Computed values

We ran DFT (PBE) on CdMg₂Sb₂ (P-3m1, no. 164) and found that its density is 4.876 g/cm3, its mean nearest-neighbour distance is 2.929 angstrom, its unit cell dimension a is 4.651 angstrom, its c is 7.354 angstrom and its mean distance between the cadmium site and the 6 closest atoms is 3.175 angstrom.
When GaAlO₃ (Cm, no. 8) ((010)-plane biaxial strain: -2%) is calculated with DFT (PBE), the longest O bond length in the first coordination shell is 2.104 angstrom and the (010) out-of-plane strain is 1.138 %.
We ran PW91 on CoAg3 (Pmm2) (+3% uniaxial strain along [100], other dimensions held) (remark: doubtful) and found that its average Fermi velocity is 2.548 10⁵ m/s.
We ran DFT (PBEsol) on YSc₂Ga₂N₅ (R3m, no. 160) and found that its density is 5.822 g/cm3, its mean nearest-neighbour distance is 2.208 angstrom, its unit cell dimension a is 3.183 angstrom, its c is 37.86 angstrom and its mean distance between the gallium site and the 6 closest atoms is 2.180 angstrom.